Compound, Symmetry, System, Method, Result
MoNi2Rh, "Pmm2, no. 25", helium in an interstitial position, r2SCAN, binding energy of one added He atom -4.13 eV; volume that one added He atom takes up 6.3 Å³; change of the cell's net moment with one He atom added 0.00 μB
Zr4C2O, "C2/m, no. 12", -, r2SCAN+rVV10, elongation of the equilibrium shape 1.02; flatness of the equilibrium shape 1.16; share of the equilibrium shape on its main form of face 40 %; mean surface energy of the equilibrium shape 2.176 J/m²; formation energy of a 5 nm particle -1.201 eV per atom; sphericity of the equilibrium shape 0.89
CaZrGeO5, "P-1, no. 2", -, r2SCAN, depth of the self-trapped electron's level 2.48 eV; electron self-trapping energy 0.39 eV; depth of the level of an electron self-trapped on Zr 0.00 eV
Sr2RhCu, R3m, -, r2SCAN+rVV10, volume 30.6 Å³ per atom